Zn2PdMg8 (No. 12) by r2SCAN → unsigned quadrupole coupling constant (QCC) of Zn 6.16 MHz, highest NQR transition frequency for Zn 1.74 MHz
Th2LiCs3S6 (No. 12) by r2SCAN+rVV10 → effective mass of electrons 0.72 m_0